Calculations on Al2Se3 (Cmc21) with HSEsol yield a net magnetic moment μ of 0.00 μB per atom.